Calculated properties

GaN (gallium nitride), defect pair of a Li dopant on a Ga site and an interstitial F atom, N↑ − N↓ equivalent to 1 μB at q = -2 and 0 μB at q = -3
functional: HISS
remark: the pair isn't bound at some charges; such values missed their lab check
relaxation energy in charge state -2, from the equilibrium geometry of charge state -3: 1.08 eV
Huang-Rhys parameter for charge state -2, from the relaxed geometry of charge state -3: 29
effective harmonic phonon energy of the q = -2 potential energy curve in the -2/-3 configuration coordinate diagram: 35 meV
relaxation energy in charge state -3, from the equilibrium geometry of charge state -2: 1.10 eV
Huang-Rhys parameter for charge state -3, from the relaxed geometry of charge state -2: 27
effective harmonic phonon energy of the q = -3 potential energy curve in the -2/-3 configuration coordinate diagram: 38 meV

zinc-blende InP (F-43m), Re on In's site, net spin 2 μB at charge +2 and 1 μB at charge +1
functional: HISS
remark: such values missed their lab check
relaxation energy in charge state +2, from the equilibrium geometry of charge state +1: 0.13 eV
Huang-Rhys parameter for charge state +2, from the relaxed geometry of charge state +1: 6.1
effective harmonic phonon energy of the q = +2 potential energy curve in the +2/+1 configuration coordinate diagram: 18 meV
relaxation energy in charge state +1, from the equilibrium geometry of charge state +2: 0.13 eV
Huang-Rhys parameter for charge state +1, from the relaxed geometry of charge state +2: 6.0
effective harmonic phonon energy of the q = +1 potential energy curve in the +2/+1 configuration coordinate diagram: 19 meV